Simulation summary

## BiSbTe3 (space group P2/m, monoclinic), Te-site S, an ordered alloy, on the 2n site with 1 Sb + 2 Bi neighbours at a mean 3.04 Å
HSE06 results
S–Sb nearest-neighbour bond length for charge 0: 2.58 Å
displacement of S from the lattice site in charge state 0: 0.47 Å

## α-cristobalite SiO2(101) with 4.9 OCH3 per nm², N atom (in NH2; bonded to 2 H, and to C of the surface; accepting an H bond from O, donating an H bond to O) of reacted NH3 (split into CH5N (with CH3 from the slab, with no bond to the surface) and H (on O)), coverage 0.61 per nm²
r2SCAN ΔSCF on r2SCAN+rVV10 geometries results
remark: not checked against measurements; other products may be lower
N 1s BE shift from N with 3 bonded H neighbors in NH3 vapor: -1.11 eV
initial-state contribution to the N 1s core-level shift relative to N bonded to 3 H in gas-phase NH3: 0.54 eV
N 1s core-level shift minus its initial-state part, relative to N bonded to 3 H in gas-phase NH3: -1.65 eV

## gas-phase reaction Ta(CH3O)2I3 + CH3OH → Ta(CH3O)3I2 + HI
transition-state theory with Eckart tunneling on PBE0-D3(BJ)//ωB97X-D3(BJ) results
remark: the same calculation in ωB97M-V missed its lab check on rates; overstated, as the saddle lies below the reactants
log10 of the high-pressure-limit rate constant (cm³ molecule⁻¹ s⁻¹) at 100 °C: -15.1
log10 of the high-pressure-limit rate constant (cm³ molecule⁻¹ s⁻¹) at 200 °C: -15.0
log10 of the high-pressure-limit rate constant (cm³ molecule⁻¹ s⁻¹) at 300 °C: -15.0
log10 of the high-pressure-limit rate constant (cm³ molecule⁻¹ s⁻¹) at 400 °C: -14.9

## zinc-blende SiGe, Si monovacancy next to Ge-site B, an ordered alloy, charge -1, C3v symmetry, local vibrational mode: the 3rd highest of 3, 2-fold degenerate, in a phonon gap
r2SCAN results
remark: the ground state's spin is unsure; another spin is lower in r2SCAN
fraction of the mode's kinetic energy on a Si atom 2.03 Å from the defect's B atom (largest fraction among 3 such atoms): 0.16
fraction of the mode's kinetic energy on a Si atom 2.03 Å from the defect's B atom (2nd largest fraction among 3 such atoms): 0.16
squared amplitude of the normalised mass-weighted eigenvector on a Si atom 2.03 Å from the defect B, 3rd largest of 3 such values: 0.16
mode kinetic energy fraction on the defect B: 0.11
fraction of the mode's kinetic energy on a nearby Ge atom (largest contribution among 6 such atoms): 0.04
fraction of the mode's kinetic energy on a nearby Ge atom (2nd largest contribution among 6 such atoms): 0.04

## reaction Zr(MeCp)(CH3)* → Zr(CH3)* + (MeCp)* on Al-terminated D023-ZrAl3(110)
rev-vdW-DF2 results
remark: this method missed its lab check
forward activation barrier from the adsorbed reactant: 2.41 eV

## a bilayer of GaSe-type GaInTe2 (Te-In-Ga-Te from the bottom) on GaSe-type GaInTe2 (Te-Ga-In-Te from the bottom) in AbbA CbbC stacking, sites lettered from the bottom, anions in capitals
LDA results
remark: not checked against measurements
valence band maximum with respect to the top-surface vacuum level: -5.014 eV
E_CBM − E_vac (top side): -4.148 eV

## otherwise uncovered germanium (001) surface with 2×1 periodicity, reaction BCl2* → BCl* + Cl* (decomposition of an adsorbed fragment; the group's Cl moves to a surface Ge atom that is three or more bonds from its site, and its B atom bonds to a surface Ge atom that is bonded to its site) at neighbouring atoms of two dimers in one row (Ge-BCl2 and Ge-Cl), 2.56 nm² cell
transition-state theory on rev-vdW-DF2//r2SCAN+rVV10 results
remark: r2SCAN+rVV10 missed its lab check on barriers
log10 k (k in s⁻¹) at 300 °C: 4.6
log10 k (k in s⁻¹) at 400 °C: 5.7
log10 k (k in s⁻¹) at 500 °C: 6.6

## Si3H8 adsorbed on Ni-terminated δ-Ni2Si(100) (axes b < a < c) precovered with 5.7 CO per nm², 1.05 nm² cell
RPBE//rev-vdW-DF2 results
remark: the same calculation in rev-vdW-DF2 missed its lab check on clean surfaces; the layer rearranges into a higher form than its reference, and a lower one may exist; it may split as it lands; an adsorbate has partly split
adsorption energy difference from the bare surface (positive if weaker): 2.01 eV

## InGaZnO4 (space group P2/m, monoclinic), In monovacancy next to Ga-site Sn, with its cations ordered, on the In site with 6 O neighbours at a mean 2.19 Å, net spin 2 μB at charge +2 and 1 μB at charge +1
HISS results
remark: the same atoms are lower as another defect; such values missed their lab check
Franck–Condon relaxation energy in charge state +2 after a vertical transition from charge state +1: 1.26 eV
Huang–Rhys factor S for relaxation in charge state +2 from the geometry of charge state +1: 39
1D effective phonon energy ħΩ, charge +2, +2/+1 CCD: 28 meV
Franck–Condon relaxation energy in charge state +1 after a vertical transition from charge state +2: 1.36 eV
Huang–Rhys factor S for relaxation in charge state +1 from the geometry of charge state +2: 37
1D effective phonon energy ħΩ, charge +1, +2/+1 CCD: 33 meV

## WS2, S PKA, 2H polytype, bonded to 3 W, 150-atom cell at 0 K, at r2SCAN+rVV10's lattice, kicked about 3° off [000-1], 128° from pointing at a bonded neighbour, on a line that passes 0.2 Å from the W atom 4.7 Å ahead, one trajectory after a recoil of 9.09 eV
r2SCAN molecular dynamics results
PKA displacement at t = 4.37 fs: 0.32 Å
PKA displacement at t = 5.95 fs: 0.43 Å
PKA displacement at t = 9.26 fs: 0.65 Å
PKA displacement at t = 12.83 fs: 0.87 Å
PKA displacement at t = 18.92 fs: 1.20 Å
PKA displacement at t = 26.47 fs: 1.52 Å

## amorphous HfO2 surface with OH at an areal density of 6.7 nm⁻², surface Hf atom (bonded to 6 O, and to N of the adsorbate; 3.1 Å below the adsorbate-free surface's top heavy atom; one of 2 alike) beside intact adsorbed NH, coverage 0.84 per nm²
r2SCAN on r2SCAN+rVV10 geometries results
remark: one small patch, and a learned potential made the glass; a bond of the surface opens
ground-state q_Bader(Hf): 2.61 e
q_Bader(Hf) with the core hole (hole charge included): 2.73 e
difference between the highest and lowest initial-state Hf 4f7/2 shifts of like atoms: 0.19 eV

## Ir(CH3C(O)CHC(CH2)O)(acac)2 adsorbed on Ir(100), acac: acetylacetonate
optB88-vdW//rev-vdW-DF2 results
remark: the same calculation in rev-vdW-DF2 missed its lab check
E_form using solid Ir and CH4, H2O and H2 gases as references: 12.64 eV